First-principles data

Q: What does r2SCAN meta-GGA give for a (010)-oriented NiCo8Fe2Mn surface (space group Cmm2) (thickness t = 15.7 Å) (remark: doubtful: it includes the strain energy of another functional's geometry)?
A: The surface energy σ is 2.2 J m-2.

Q: What does HSE06 hybrid DFT give for a (001)-oriented Sn4AuSb surface (space group C2/c) (thickness t = 8.8 Å) (remark: doubtful: it includes the strain energy of another functional's geometry)?
A: The surface energy σ is 0.4 J m-2.

Task: estimate the DFT (PBEsol) result for a (101)-oriented ordered Hf0.8Ti0.2Zn surface (space group P4/mmm) (thickness t = 6.3 Å).
Answer: surface energy σ 2.2 J m-2

Q: What does DFT-LDA give for the (110) surface of Pd8AgGa2 (space group C2/m) (11.4 Å film) (remark: doubtful: it includes the strain energy of another functional's geometry)?
A: The surface energy σ is 2.0 J m-2.

Q: What does SevenNet-l3i5 (machine-learned potential) give for a (100)-oriented ZnLaCa surface (space group I4mm) (thickness t = 7.2 Å)?
A: The surface energy σ is 0.5 J m-2.

Q: What does r2SCAN meta-GGA give for the (11-20) surface of hcp Sn (space group P63/mmc) (11.8 Å film)?
A: The surface energy σ is 0.3 J m-2.
As measured, Sn (I41/amd) has a mean surface energy of 0.685 J/m² (solid-vapour, at the melting point).

Task: estimate the HSE06 hybrid DFT result for a (11-20)-oriented RhKTe2 surface (space group R3m) (thickness t = 10.2 Å) (remark: doubtful: it includes the strain energy of another functional's geometry).
Answer: surface energy σ 0.5 J m-2

Q: What does DFT-LDA give for a (10-10)-oriented Al3PdY3Si2 surface (space group P-62m) (thickness t = 5.9 Å) (remark: doubtful: it includes the strain energy of another functional's geometry)?
A: The surface energy σ is 1.6 J m-2.

Q: What does DFT (PBEsol) give for a (10-10)-oriented IrTiP surface (space group P-62m) (thickness t = 21.5 Å)?
A: The surface energy σ is 2.5 J m-2.

Task: estimate the LAK result for a (010)-oriented LaSbP2 surface (space group Cm) (thickness t = 11.9 Å) (remark: doubtful: it includes the strain energy of another functional's geometry).
Answer: surface energy σ 0.7 J m-2

Q: What does MACE-MPA-0 (machine-learned potential) give for a (10-11)-oriented Cr6W7 surface (space group R-3m) (thickness t = 8.2 Å)?
A: The surface energy σ is 3.0 J m-2.

Task: estimate the HSE06 hybrid DFT result for a (110)-oriented Pt4CoV5 surface (space group P4/mmm) (thickness t = 3.8 Å) (remark: doubtful: it includes the strain energy of another functional's geometry).
Answer: surface energy σ 2.7 J m-2

Task: estimate the HSE06 hybrid DFT result for a (001)-oriented InAg5Au6 surface (space group Immm) (thickness t = 12.2 Å) (remark: doubtful: it includes the strain energy of another functional's geometry).
Answer: surface energy σ 0.9 J m-2

Task: estimate the r2SCAN meta-GGA result for a (100)-oriented PtLaMg surface (space group P4/nmm) (thickness t = 10.5 Å).
Answer: surface energy σ 1.0 J m-2

Task: estimate the r2SCAN meta-GGA result for a (110)-oriented CrNaCs2F6 surface (space group Fm-3m) (thickness t = 9.2 Å).
Answer: surface energy σ 0.4 J m-2

Task: estimate the MACE-MPA-0 (machine-learned potential) result for a (010)-oriented PbHfCa2O6 surface (space group P2_1/c) (thickness t = 5.8 Å).
Answer: surface energy σ 1.0 J m-2

Task: estimate the HSE06 hybrid DFT result for a (110)-oriented Nb2Mg2O7 surface (space group C2/m) (thickness t = 15.5 Å).
Answer: surface energy σ 0.7 J m-2

Q: What does PET-OMAD-S (machine-learned potential) give for a (100)-oriented InTa2Se2S2 surface (space group Imm2) (thickness t = 6.8 Å)?
A: The surface energy σ is 1.0 J m-2.

Task: estimate the MACE-MPA-0 (machine-learned potential) result for a (110)-oriented RuCrNb2 surface (space group P4/mmm) (thickness t = 4.4 Å).
Answer: surface energy σ 2.0 J m-2

Q: What does r2SCAN+SOC give for a (110)-oriented In3CuAgAu surface (space group C2/m) (thickness t = 4.7 Å) (remark: doubtful: it includes the strain energy of another functional's geometry)?
A: The surface energy σ is 0.6 J m-2.

Task: estimate the r2SCAN meta-GGA result for a (101)-oriented Al4NiLa2Ge2 surface (space group I4/mmm) (thickness t = 12.4 Å).
Answer: surface energy σ 1.1 J m-2

Task: estimate the PET-OMAD-S (machine-learned potential) result for a (101)-oriented cesium hydrogen sulfide surface (space group I4/m) (thickness t = 12.0 Å).
Answer: surface energy σ 0.1 J m-2

Q: What does SevenNet-l3i5 (machine-learned potential) give for a (110)-oriented Ni4Pt2Co3 surface (space group C2/m) (thickness t = 9.7 Å)?
A: The surface energy σ is 2.6 J m-2.

Q: What does HISS give for the (001) surface of KInGe2O6 (space group C2/c) (10.9 Å film) (remark: doubtful: it includes the strain energy of another functional's geometry)?
A: The surface energy σ is 1.2 J m-2.

Q: What does EAM (force field) give for a (010)-oriented Al4Cu5Co surface (space group C2/m) (thickness t = 5.9 Å)?
A: The surface energy σ is 1.2 J m-2.

Task: estimate the DFT (PBEsol) result for the (101) surface of Ag3Cu2 (space group P4/mmm) (11.1 Å film).
Answer: surface energy σ 1.4 J m-2

Task: estimate the DFT (PBEsol) result for a (10-10)-oriented AlGa2Rh4Y surface (space group R-3m) (thickness t = 6.2 Å).
Answer: surface energy σ 1.9 J m-2

Task: estimate the HSE06 hybrid DFT result for a (11-20)-oriented Al4NiPtRu2 surface (space group R-3m) (thickness t = 10.5 Å) (remark: doubtful: it includes the strain energy of another functional's geometry).
Answer: surface energy σ 2.0 J m-2

Task: estimate the DFT-LDA result for a (11-20)-oriented NiPtSr2O6 surface (space group R-3) (thickness t = 8.3 Å) (remark: doubtful: it includes the strain energy of another functional's geometry).
Answer: surface energy σ 1.5 J m-2

Task: estimate the r2SCAN meta-GGA result for a (001)-oriented Pt2Ru surface (space group I4/mmm) (thickness t = 5.8 Å).
Answer: surface energy σ 1.8 J m-2

Task: estimate the r2SCAN meta-GGA result for a (100)-oriented Pd2SrSb surface (space group Pnma) (thickness t = 11.6 Å).
Answer: surface energy σ 1.0 J m-2

Task: estimate the r2SCAN+rVV10 result for a (11-20)-oriented Ag2SrTe2 surface (space group P-3m1) (thickness t = 6.9 Å).
Answer: surface energy σ 0.5 J m-2